Calculated properties

r²SCAN run on m-zirconium oxide, silicon-on-zirconium substitution complexed with a carbon-on-oxygen substitution (Si_{Zr}–C_{O}), q = -2, 4-fold coordinated O site, host O–Zr bond lengths 2.15–2.27 Å (remark: such values missed their lab check) finished: initial-state O 1s core-level shift (CLS, binding-energy scale) from pristine bulk for one atom in the shell 3.2 Å from the defect center, higher in value of the shell's 2 site classes = -0.33 eV, O 1s binding energy shift relative to defect-free bulk in the initial-state approximation (single atom 3.4 Å from the defect centre) = -0.35 eV, O 1s binding energy shift relative to defect-free bulk in the initial-state approximation (single atom 3.7 Å from the defect centre) = -0.52 eV, O 1s binding energy shift relative to defect-free bulk in the initial-state approximation (single atom 3.9 Å from the defect centre) = -0.39 eV, O 1s binding energy shift relative to defect-free bulk in the initial-state approximation (single atom 5.0 Å from the defect centre) = -0.58 eV
PBEsol on HSE06 geometries run on diamond cubic Si [Fd-3m], vanadium (V, which isn't a vacancy) on Si's site, charge 0, spin 1/2, about D2d symmetry, nucleus: Si with 3 Si at 2.35 Å and 1 V at 2.45 Å, 2.45 Å from the atom with the most spin, mean of 4 alike (remark: the ground state is unsure; not a gapped ground state in this method; sensitive to the k-mesh; the isotropic part lacks core polarization) finished: isotropic part of the ²⁹Si hyperfine tensor = 60.1 MHz, ²⁹Si dipolar hyperfine coupling T (A∥ = a_iso + 2T) = 4.04 MHz
r2SCAN+rVV10 run on N vacancy at the 180° domain wall on (21-30) in wurtzite GaN, IDB* structure, kink-kink separation 2.5 cells, kink-mediated wall motion using the existing kinks, defect charge state q = +3, areal density 1/(87 Å²) on the wall (remark: not checked against measurements) finished: clean-wall barrier for an equal wall area = 1.138 eV
rev-vdW-DF2 run on Langmuir–Hinshelwood step H2(a) + Cl(a) → HCl(a) + H(a) on the Ni-terminated (100) face of delta-phase Ni2Si (cell edges ordered b < a < c) (remark: not checked against measurements) finished: surface reaction energy ΔE, each adsorbate in its own cell = 1.11 eV
RPBE//r2SCAN+rVV10 run on α-cristobalite SiO2(101) with 4.9 Si-CH3 per nm², etch step (*O)3Si(CH3) + HF(g) → (*O)3SiF + CH4(g) (HF replacing CH3), 1.63 nm² supercell (remark: not checked against measurements) finished: initial-state adsorption energy E_ads (negative values indicate binding) = -0.20 eV, reaction energy ΔE = E(separated products) − E(separated reactants) = -1.65 eV, energy of the adsorbed products relative to the separated reactants, before desorption = -1.60 eV, ΔE_des of the gaseous product = -0.05 eV
RPBE on rescaled rev-vdW-DF2 geometries run on As in place of one N atom 0.8 Å below the N-terminated ε-TaN(10-11) surface, As moves off-site on relaxation (remark: the same calculation in rev-vdW-DF2 missed its lab check on pure metals) finished: substitution energy (As taken from gaseous AsH3 minus 3/2 H2, N returned to gaseous NH3 minus 3/2 H2) = -0.09 eV, energy of the impurity at this site relative to the same kind of site 4.8 Å deep (negative means more stable here) = -4.47 eV
PBEsol run on scandium trialuminide [Pm-3m, No. 221], phosphorus-on-aluminum substitution (P_{Al}) (remark: not checked against measurements) finished: formation energy above that of the most favorable P site, at the Al-rich extreme where the formation energy of a native defect falls to zero = 0.05 eV, formation energy above that of the most favorable P site, at the Sc-rich extreme where the formation energy of a native defect falls to zero = 0.00 eV, formation energy relative to the most stable P site, at the midpoint of the chemical potential range = 0.00 eV
r²SCAN run on P substituting for Ru at the Σ3 (112)[1-10] symmetric tilt grain boundary in CsCl-type RuAl, 2.29 solute atoms per nm² (remark: the solute changed the boundary's structure) finished: d_min(P-Ru) = 2.37 angstrom, d_min(P-Al) = 2.48 angstrom, QTAIM (Bader) atomic charge of the P solute = -1.09 e, expansion normal to the boundary relative to the clean boundary = -0.02 angstrom
r2SCAN ΔSCF run on amorphous HfO2 between Ti3AlC(001) electrodes, Al atom (bonded to 1 O at 1.83 Å and 6 Ti at 2.71 to 3.16 Å; in the electrode's outer plane) in a stack (remark: atoms' shifts narrowly missed their lab check; one small model of the interface; the stack's own moments are left out; the frozen core made Al's shifts 12% off in test molecules) finished: XPS binding-energy shift of Al 2p referenced to the average line in the electrode's interior = 0.51 eV
rev-vdW-DF2//r2SCAN+rVV10 run on amorphous Si3N4 with 4.3 NH2 and 4.3 NH per 100 Å² of surface, bis(tert-butylimido)bis(dimethylamido)molybdenum adsorbed on a full inhibitor layer of acetylacetone (enol) (bound by Hacac + NH2* → C5H7O2* + NH3; 3.4 per nm²), surface cell area 1.16 nm² (remark: not checked against measurements; crowded by its periodic images; one patch of a glass that a learned potential made; the slab has a lower form) finished: molecular adsorption energy (negative if bound) = -0.78 eV
transition-state theory on r2SCAN+rVV10 run on clean (111) surface of copper, reaction HfCp(NMe2)3 → Hf(C5H5)(NMe2)2* + NMe2* (HfCp(NMe2)3 = (cyclopentadienyl)tris(dimethylamido)hafnium) at a full inhibitor layer of 1-hexyne (bound by BuCCH → C6H9* + ½ H2; 6.1 per nm²), cell footprint 1.48 nm², gas pressure set to 10 Pa (remark: not checked against measurements; a surface atom is drawn up, over an unknown barrier; from a constrained structure, not a true saddle; its electronic state is in doubt; with estimated vibrations) finished: log10 of the first-order pre-exponential factor for reaction of the adsorbed species in s⁻¹ at 250 °C = 9.8, log10 of the rate constant from the adsorbed state in s⁻¹ at 250 °C = -33.3
r2SCAN+rVV10 run on Hf adatom on a free-standing 1H-WSe2 monolayer containing a single top-layer Se vacancy, relaxed adsorption geometry, approach from above (remark: this method missed its lab check) finished: z (mid-plane of the sheet = 0) = 1.96 angstrom
harmonic transition-state theory on RPBE//rev-vdW-DF2 run on the reaction SiH3OC(CH3)(CHC(CH3)(O))* → acac* + SiH3* on Ru(0001), acac: acetylacetonate (remark: it probably has a faster way to split; only an estimate, as no saddle converged; a reactant or product has no intact minimum) finished: log10(k_rev/s⁻¹) at 300 °C, per site at unit coverages = 4.5
transition-state theory on r2SCAN+rVV10 (no better than guessing on published processes) run on Cu2O(100) (native Cu oxide model, 5.6 bridging OH/nm²) vs. a-SiO2 (4.1 OH/nm²), initial uptake of HfCl4 after the inhibitor trimethoxy(propyl)silane (100 Pa; a layer with a one-molecule gap in each cell wherever it stays), P_prec = 10 Pa (remark: this method missed its lab check on sticking probabilities; first steps on ideal surfaces, not a film's selectivity; one patch of a glass that a learned potential made; the slab has a lower form; this approach missed its lab check on selectivity) finished: decades of uptake selectivity, oxidised Cu over SiO2, at 150 °C = 0.0, decades of uptake selectivity, oxidised Cu over SiO2, at 250 °C = 0.0, decades of uptake selectivity, oxidised Cu over SiO2, at 350 °C = 0.0
rev-vdW-DF2 run on Ir(cyclo-CCHCHCHCH)(C2H4)2(ads) on Ir(211) finished: net Bader charge of the adsorbate = -0.32 e, adsorption-induced work function shift Δφ for a surface area of 1.82 nm² per adsorbate = -0.79 eV, largest harmonic frequency of the adsorbed species = 3107 cm⁻¹
HSE06 run on 4H-carborundum [P63mc, No. 186], oxygen-on-carbon substitution complexed with a boron-on-silicon substitution (O_{C}–B_{Si}), 4H polytype, charge 0, spin 1/2, on the hexagonal site of C and the quasi-cubic site of Si, about Cs symmetry, nucleus: B with 3 C at 1.65 Å, part of the defect and with the most spin (remark: in a test radical the isotropic part was over 25% off the all-electron value) finished: boron-11 hyperfine tensor eigenvalue closest to zero = 16.3 MHz, ¹¹B principal hyperfine component A2 (intermediate in magnitude) = 16.6 MHz, largest-magnitude principal value of the ¹¹B hyperfine tensor = 69.4 MHz, core-polarization contribution to the ¹¹B isotropic hyperfine coupling constant = -24.6 MHz
ωB97X-D3(BJ) run on formation of Ti(N(CH3)2)Br3 and Al(N(CH3)2)2Br from TiBr4 and Al(N(CH3)2)3 via gas-phase ligand exchange finished: reaction entropy ΔSr (298 K, 1 bar) = 37.6 J/(mol K), ΔZPVE from reactants to products = 0.7 kJ/mol
B3LYP-D4/C-PCM with no outer waters run on aqueous species Sc(C3H2O4)(H2O)4⁺, octahedral, singlet, ligand bound by 2 carboxyl O; ligand, in any protonation state: malonate finished: minimum Sc–O_carboxyl bond distance = 2.015 angstrom, Sc–O(ligand carboxyl) bond length (max.) = 2.025 angstrom, d_min(Sc–OH2) = 2.164 angstrom, max. scandium–water bond length r(Sc–Ow) = 2.192 angstrom
B2GP-PLYP-D3(BJ)//ωB97X-D3(BJ) run on electron-induced heterolytic dissociation Ru(CO)(PH3) → Ru(CO)⁻ + PH3⁺ in the gas phase (remark: not checked against measurements; a ground state's spin is unsure; spin-contaminated) finished: Eth (thermochemical, 0 K) = 9.99 eV
LAK on r2SCAN geometries run on amorphous InGaZnO4, O atom (bonded to 2 In and 1 Ga at 1.83 to 2.11 Å), defect-free, quenched sample 1 (remark: such values missed their lab check; a learned potential made the glass) finished: C_Q(¹⁷O) = 5.22 MHz
HSE06 run on RuSn2 [I4/mcm, No. 140], geometry optimized at the r²SCAN level finished: resistivity–mean free path product for transport along a, constant-λ approximation = 10.2 ×10⁻¹⁶ Ω m², (ρ₀λ)_c, constant mean free path = 13.3 ×10⁻¹⁶ Ω m², ρ·λ (constant-MFP model, with ρ taken as 3/Tr σ) = 11.0 ×10⁻¹⁶ Ω m²
r²SCAN run on O2 molecule at an interstitial site in amorphous InGaZnO with an In:Ga:Zn ratio of 1:3:6, charge -2, as a peroxide ion, with O bonded to Zn at 1.92 Å, Ga at 1.93 Å, and O bonded to Zn at 1.98 Å, In at 2.27 Å (remark: a learned potential made the glass) finished: bond distance R_O–O = 1.469 angstrom, harmonic frequency of the defect's highest localized mode with the host clamped = 905 cm⁻¹, mean Bader charge on those oxygen atoms = -0.71 e
HSE06//r2SCAN+rVV10 run on 1L MoS2, oxygen-for-sulfur substitution, 0.7 atoms/nm², 1.40 nm² supercell finished: valence band maximum of the slab relative to vacuum = -6.40 eV, LUMO level of the slab relative to vacuum = -4.35 eV
LDA run on coherent, periodic (001) multilayer of perovskite-phase SrTiO3 and SrHfO3, alternating 1 and 1 cation planes, zero stress (remark: not checked against measurements) finished: E_form from 0.5 perovskite-type SrTiO3 and 0.5 perovskite-type SrHfO3 = 67.8 meV per formula unit
DLPNO-CCSD(T)/CBS//B3LYP-D4 plus ωB97M-V/SMD solvation with no outer waters and a literature proton hydration energy run on ionization of HSO3⁻ to its conjugate base SO3²⁻ and H⁺ in aqueous solution, ligand, in any protonation state: sulfite (remark: the same calculation in ωB97M-V/SMD missed its lab check; the method's mean absolute error on like measurements is 3.2 log units) finished: acid dissociation constant (pKa) at 25 °C = 16.5
ωB97X-D3(BJ) run on first-order saddle point along the gas-phase oxidative-addition pathway from RhCl(PF3)2 + N2H4 to Rh(NH2)2Cl(PF3)2, S = 1 pathway (remark: a structure keeps a stray imaginary mode) finished: length of the breaking N–N bond = 1.84 angstrom, Mayer bond-order index for the dissociating N-N bond = 0.62, Rh-N distance (shorter forming bond) = 2.09 Å, Rh-N Mayer bond order (shorter forming bond) = 0.59, Rh-N distance (longer forming bond) = 2.10 Å, Rh-N Mayer bond order (longer forming bond) = 0.59
HSE06 ΔSCF on r2SCAN geometries run on non-crystalline In-Ga oxide of metal composition In:Ga = 1:5, Ga atom (neighbours O at 1.82, 1.90, 1.97 and 1.98 Å; H at 1.74 Å; nearest metal Ga at 2.79 Å; 1.74 Å from the defect) at interstitial H (charge -1; as H on metal; nearest metals Ga at 1.7 Å, In at 2.0 Å, Ga at 3.1 Å, Ga at 3.2 Å and Ga at 3.2 Å) (remark: not checked against measurements; a learned potential made the glass; usually not the lowest form at this charge; includes a lasting rearrangement of the glass; without the cell's charged background, about 0.2 eV higher per unit of positive charge) finished: Ga 2p core-level shift (CLS) from the mean Ga binding energy in the pristine film = -0.55 eV
r2SCAN+rVV10//rev-vdW-DF2 run on the reaction CH3NH2* → CH3* + NH2* on Si-terminated C54-TiSi2(111) (remark: the same calculation in rev-vdW-DF2 missed its lab check) finished: energy barrier for the surface reaction from the adsorbed initial state = 1.99 eV, saddle-point energy with respect to the gaseous reactant = 1.06 eV
rev-vdW-DF2 run on C2 on Al/Rh-terminated RhAl(110) (remark: this method missed its lab check) finished: formation energy with CH4(g) and H2(g) as reference states = 3.74 eV
transition-state theory on rev-vdW-DF2//r2SCAN+rVV10 run on bare Mo(110), diethylzinc adsorbed on a full inhibitor layer of (dimethylamino)trimethylsilane (bound by SiMe3(NMe2) → SiC5H14N* + ½ H2; 2.0 per nm²), less one molecule per cell,, 1.54 nm² cell, gas at 10 Pa (remark: not checked against measurements; with estimated vibrations) finished: log10(equilibrium coverage) of the molecularly adsorbed species at 250 °C, as a fraction of sites and with reactions neglected = 0.0
RPBE//rev-vdW-DF2 run on the reaction CH4* → CH3* + H* on Rh(211) (remark: the reactant is unbound in this method, so this means little) finished: energy barrier for the surface reaction from the adsorbed initial state = 0.57 eV
optB88-vdW//rev-vdW-DF2 run on (10-10) niobium disilicide surface [P6422, No. 181], outer planes as cut: Si2/Si/Nb2/Si at depths of 0.0/0.7/1.4/2.2 Å (remark: not checked against measurements) finished: E_vac − EF = 4.58 eV; vs lab value: NbSi2 (P6222): work function = 4.34 eV